formula & space group & theory & net magnetic moment μ [Bohr magnetons per atom] \\
\hline
barium titanium selenide & P63mc & r2SCAN+rVV10 & 0.00 \\
Ba2OBr2 & Ibam & r2SCAN+rVV10 & 0.00 \\
BaZnC2O6 & P63/m & DFT-r2SCAN & 0.00 \\
potassium chromium tungsten fluoride KCrWF7 & Cm & r2SCAN+U & 0.00 \\
sodium zinc orthosilicate & I-42m & DFT-r2SCAN & 0.00 \\
sodium mercury arsenide Na4HgAs2 & Immm & r2SCAN+rVV10 & 0.00 \\
potassium cobalt tin oxide KCoSnO4 & P2/m & r2SCAN+U & 0.00 \\
CrB3O6 & P63/mmc & r2SCAN+U & 0.00 \\